DFT results

1. clean Cu(111) surface, N atom (in C4H12N2Ti; bonded to 2 C and Ti; one of 2 alike) of the adsorbed product of the step Ti(NMe2)3* → Ti(NMe2)2* + NMe2* (earlier: Ti(NMe2)4 dissociates at its bond to NMe2), at a coverage of 1.14/nm²: r2SCAN on r2SCAN+rVV10 geometries (remark: the product may have lower forms; the hole is probably overscreened in this small cell) final-state Bader charge of N, including the core-hole charge -1.19 e, adsorbate Bader electron gain in the core-hole state (overstates charge transfer) 0.81
2. Sr-doped polar orthorhombic Hf₀.₅Zr₀.₅O₂ (Pca2₁) with Sr on 6.25% of cation sites and charge-compensating vacancies on 3.12% of O sites, in-plane lattice fixed to the polar phase's (001) plane at 0% biaxial strain, most stable orientation of this phase, one Hf₁₅Zr₁₅Sr₂O₆₂ special quasirandom structure: HSE06 on r2SCAN+rVV10 geometries (remark: not checked against measurements) calculated band gap E_g (counting any defect levels) 5.11 eV
3. monoclinic ZrO₂ (P2₁/c), Hf on the Zr site next to interstitial F, charge -1, atom: O with 2 Zr at 2.07 Å, 1 Hf at 2.13 Å and 1 F at 2.45 Å, 2.1 Å from the defect: HSE06 ΔSCF on r2SCAN geometries (remark: such values missed their lab check) O 1s BE shift referenced to the same crystallographic site in the pristine host -0.27 eV, O 1s core-level shift with respect to the site-averaged pristine bulk value -0.52 eV
4. α-Ga₂O₃ (R-3c) with a 3.12% W fraction on the Ga sublattice (1.3×10²¹ cm⁻³), periodic neutral dopants, r2SCAN lattice of the undoped material, dopant site symmetry 3, SOC not included: LAK on r2SCAN geometries (remark: not checked against measurements; one dopant per cell can't show mixed charge states) number of free carriers per dopant atom in the host bands 0.00
5. the gas-phase dissociation PdF(hfac) → Pd(hfac) + F, hfac: hexafluoroacetylacetonato: B2GP-PLYP-D3(BJ)//ωB97X-D3(BJ) (remark: not checked against measurements) bond cleavage energy at 0 K 3.08 eV
6. MgZnO₂ in space group Pmc2₁ with 3.12% Zr substitution on the Mg sublattice, 6.6×10²⁰ cm⁻³, atomically ordered alloy, neutral dopants on a regular lattice, r2SCAN cell of the dopant-free crystal, SOC off: TASK on r2SCAN geometries (remark: not checked against measurements) height of the Fermi level above the conduction band bottom 1.028 eV
7. BF₃ on the fluorinated rutile SnO₂(110) surface carrying 4.7 terminal and 4.7 bridging F atoms per nm², intact molecule, surface coverage 0.78 nm^-2: r2SCAN+rVV10 (remark: not checked against measurements; depends on the slab's thickness) adsorption energy E_ads (negative = exothermic) -0.45 eV
8. bond-breaking attack by aqueous HF, with HCl present, on the Si–O bond of the low-k SiOCH model cluster Si(CH₃)₂(OH)–OSi(OH)₃, 3 additional explicit water molecules, 1 M preassociated etchant, associative pathway: PBE0-D3(BJ)/SMD//B3LYP-D4 (remark: this method missed its lab check) maximum Gibbs energy rise from the reactants or any minimum to a later transition state at 25 °C 61.6 kJ/mol, log10 of the Eyring rate constant per bond (s⁻¹) at 25 °C and 1 M preassociated etchant 2.0